First-principles data

* Ti4SiC2S [P-6m2], B_C center, 1 in 8: r²SCAN+D3(BJ) substitution energy 1.0 eV
* BaCaZn [P4/nmm], Cu_Zn center, 1 in 8: r²SCAN+D4 substitution energy 0.6 eV
* Ba3Zn2P4 [C2/m], Ag substituting for Zn, 1 in 8: r²SCAN+D3(BJ) (remark: doubtful: it includes the strain energy of another functional's geometry) substitution energy 0.8 eV
* perovskite YTiO3, Cl_O center (5-fold site), 1 in 24: DFT (r2SCAN) substitution energy 4.9 eV
* GeSb2Se2Te2 [Cm], I substituting for Te (next to 3 Ge and 3 Sb), 1 in 12: r²SCAN+rVV10 substitution energy 0.2 eV
* δ-WN [P-6m2], Mg substituting for W, 1 in 18: optB88-vdW (remark: doubtful: it includes the strain energy of another functional's geometry) substitution energy -3.1 eV
* BaCu2O2 [I41/amd], H_O center, 1 in 12: r²SCAN+D4 substitution energy 4.5 eV
* Ta2WSe4Te2 [P3m1], P_Te center (site 1 of 2), 1 in 8: MS-PBEl (remark: doubtful: it includes the strain energy of another functional's geometry) substitution energy 0.5 eV
* CdSiN2 [I-42d], Sb_Si center, 1 in 8: DFT-LDA (remark: doubtful: it includes the strain energy of another functional's geometry) substitution energy 5.7 eV
* CoNi3Al4 [C2/m], Cu substituting for Co, 1 in 4: DFT (PBEsol) substitution energy 0.7 eV
* MgTi2Sn [P4/mmm], In_Mg center, 1 in 8: DFT (r2SCAN) substitution energy -0.4 eV
* Tl2TeCl2Br4 [C2/m], In_Tl center, 1 in 8: hybrid DFT (HSE06) (remark: doubtful: it includes the strain energy of another functional's geometry) substitution energy 0.5 eV
* BaPdTe [P63/mmc], Sr substituting for Ba, 1 in 8: DFT-LDA (remark: doubtful: it includes the strain energy of another functional's geometry) substitution energy 0.2 eV
* Si2C [I41/amd], Ge_C center, 1 in 10: DFT (PBEsol) substitution energy 0.7 eV
* wolframite-type InVO4 [P2/c], Sc substituting for V, 1 in 4: hybrid DFT (HSE06) substitution energy 1.5 eV
* Ca2Pd6Sb [C2/m], Co_Pd center (10-fold site), 1 in 24: DFT (r2SCAN) substitution energy 1.1 eV
* In5AlSb6 [P3m1], As_Sb center (site 4 of 6), 1 in 18: MACE-MPA-0 (machine-learned potential) substitution energy 0.0 eV
* SrTiIr [P4/nmm], Mo substituting for Ti, 1 in 8: PET-OMat-S (machine-learned potential) substitution energy 1.7 eV
* Ca3ZnN [Pm-3m], As substituting for N, 1 in 8: vdW-DF (remark: doubtful: it includes the strain energy of another functional's geometry) substitution energy 1.5 eV
* alpha-GeSe [Pnma], Si_Ge center, 1 in 16: r²SCAN+rVV10 substitution energy 0.5 eV
* SrIrGe2 [C2/c], Na_Sr center, 1 in 8: DFT (r2SCAN) substitution energy 1.8 eV
* ZrTe5 [Cmcm], Bi substituting for Zr, 1 in 6: rVV10 (remark: doubtful) substitution energy 3.4 eV
* HfIr2Zn [Fm-3m], Al substituting for Zn, 1 in 8: SevenNet-l3i5 (machine-learned potential) substitution energy -0.9 eV
* ScPtNiSn [F-43m], Zr_Sc center, 1 in 8: DFT (r2SCAN) (remark: doubtful: it includes the strain energy of another functional's geometry) substitution energy 0.4 eV